Computed values

When triclinic ordered Ge$_{0.5}$Sn$_{0.5}$Si$_2$N$_4$ (space group P1) is calculated with DFT-PBEsol, the volume is 10.7 Å³ per atom.

When Pd4Se (space group P-421c) is calculated with PET-OMAD-S (machine-learned potential), the volume is 15.4 Å³ per atom.

We ran DFT (LDA) on trigonal NbSi$_2$C$_3$ (space group P3m1) and found that its volume is 11.4 Å³ per atom.

When monoclinic cadmium metastannate (space group C2/m) (-2.4% (001) biaxial strain) is calculated with MACE-MPA-0 (machine-learned potential), the volume is 14.2 Å³ per atom.

We ran DFT-PBEsol on tetragonal ordered GaP$_{0.5}$Sb$_{0.5}$ (space group P$\bar{4}$m2) (+0.5% (001) biaxial strain) and found that its volume is 24.2 Å³ per atom.

We ran DFT-PBE on tetragonal Sr$_3$Hf$_2$SnO$_9$ (space group P4/mmm) and found that its volume is 14.1 Å³ per atom.

We ran rev-vdW-DF2 on monoclinic PtReS$_4$ (space group P2/m) and found that its volume is 18.0 Å³ per atom.

We ran DFT-PBE on trigonal PbGe$_2$Se$_3$ (space group P$\bar{3}$m1) and found that its volume is 25.0 Å³ per atom.